Relaxed structures from a DFT study of the etch step (*C)2SiF2 + HF(g) + H2O(g) → (*C)SiF3 + *CH + H2O(g) (HF breaking the Si-C back bond, with H2O as the proton's relay; once the site has reacted with 1 HF) on 4H-SiC(0001), with one H on each top Si atom

They can include metastable forms, forms that only their symmetry keeps from distorting, and reference structures, such as a clean host or a free molecule. Many lattices were held, and may come from another functional. Learned potentials proposed many of the starting structures, and made any amorphous part.

A slab (48 C, 3 F, 25 H and 48 Si atoms), relaxed in r2SCAN+rVV10 with the first 36 atoms held:
124
Lattice="10.6518 0 0 -5.3259 9.2248 0 0 0 27.5" pbc="T T F"
H 0 0 6
H 5.326 0 6
H 2.663 1.537 6
H 7.989 1.537 6
H 0 3.075 6
H 5.326 3.075 6
H -2.663 4.612 6
H 2.663 4.612 6
H 0 6.15 6
H 5.326 6.15 6
H -2.663 7.687 6
H 2.663 7.687 6
C 0 0 7.098
C 5.326 0 7.098
C 2.663 1.537 7.098
C 7.989 1.537 7.098
C 0 3.075 7.098
C 5.326 3.075 7.098
C -2.663 4.612 7.098
C 2.663 4.612 7.098
C 0 6.15 7.098
C 5.326 6.15 7.098
C -2.663 7.687 7.098
C 2.663 7.687 7.098
Si 3.551 0 7.729
Si 8.877 0 7.729
Si 0.888 1.537 7.729
Si 6.214 1.537 7.729
Si -1.775 3.075 7.729
Si 3.551 3.075 7.729
Si 0.888 4.612 7.729
Si 6.213 4.612 7.729
Si -1.775 6.15 7.729
Si 3.551 6.15 7.729
Si -4.438 7.687 7.729
Si 0.888 7.687 7.729
C 8.876 0.001 9.604
C 0.886 1.539 9.603
C 6.209 1.537 9.611
C -1.779 3.082 9.622
C 3.548 3.075 9.605
C 0.891 4.617 9.611
C 6.217 4.614 9.626
C -1.778 6.147 9.627
C 3.564 6.15 9.623
C -4.437 7.686 9.624
C 0.89 7.69 9.605
C -1.782 9.213 9.623
Si -0.003 0.007 10.233
Si 2.661 1.537 10.231
Si 7.987 1.536 10.232
Si 0.003 3.076 10.232
Si 5.318 3.075 10.238
Si 2.668 4.614 10.239
Si 0.005 6.157 10.238
Si 2.665 7.689 10.232
Si -0.004 9.222 10.238
Si -2.666 4.618 10.275
Si 5.344 6.15 10.27
Si -2.671 7.672 10.27
C -0.007 0.013 12.104
C 2.659 1.536 12.101
C 7.985 1.531 12.102
C 0.009 3.075 12.102
C 5.31 3.075 12.109
C 2.67 4.617 12.115
C 0.008 6.164 12.109
C 2.667 7.691 12.102
C -0.007 9.221 12.114
C -2.658 4.604 12.201
C 5.353 6.151 12.188
C -2.677 7.665 12.187
Si 1.76 0.014 12.743
Si 4.425 1.533 12.742
Si -0.895 1.551 12.747
Si 7.077 3.04 12.747
Si 1.78 3.078 12.739
Si -0.844 4.617 12.746
Si 1.786 6.159 12.743
Si 4.435 7.708 12.743
Si 1.771 9.223 12.739
Si 4.437 4.613 12.774
Si -0.886 7.689 12.772
Si -3.532 6.119 12.894
C 7.083 0.002 14.616
C 1.736 0.056 14.603
C 4.4 1.525 14.625
C -0.907 1.572 14.64
C 6.996 2.954 14.606
C 1.784 3.092 14.615
C -0.73 4.641 14.603
C 1.804 6.178 14.628
C 4.41 7.749 14.603
C 4.432 4.631 14.663
C -0.9 7.702 14.66
H 7.483 3.869 14.907
H -1.765 4.675 14.903
C -3.591 6.222 15.127
Si -0.02 0.036 15.241
Si 2.639 1.565 15.241
Si 2.652 7.723 15.241
Si 5.323 0.019 15.255
Si 7.972 1.517 15.266
Si 5.262 3.049 15.264
Si 0.028 3.08 15.265
Si 2.648 4.625 15.257
Si 0.051 6.191 15.262
Si 5.172 6.232 15.345
Si -2.655 7.862 15.344
H 0 0 16.731
H 5.349 0.037 16.742
H 7.967 1.449 16.748
H 2.625 1.572 16.728
H 5.242 2.993 16.745
H 0.091 3.051 16.747
H 2.618 4.61 16.744
H 0.097 6.179 16.745
H 2.656 7.74 16.729
Si 7.546 5.373 16.77
H 4.769 6.346 16.763
H -2.546 8.27 16.759
F -2.298 4.008 16.86
F 6.294 5.027 17.667
F -2.216 6.298 17.69
